Simulation summary

trigonal KYCdCl6 in P-31c, #163 / r2SCAN+rVV10 / elastic constant (C11): 40.1 GPa / elastic constant (C12): 22.2 GPa / elastic constant (C13): 14.0 GPa / elastic constant (C33): 17.2 GPa / elastic constant (C44): 8.9 GPa / elastic constant (C15): 4.5 GPa
rhombohedral Rb3TaPo3Se in R3m, #160 / r2SCAN+rVV10 (remark: One compound that might be among its lowest competing phases, Ta21Po13 (structure by analogy, space group P6mm, with 136 atoms in its primitive cell), went uncalculated, so the energy above the hull may be too low) / energy above hull: 25 meV/atom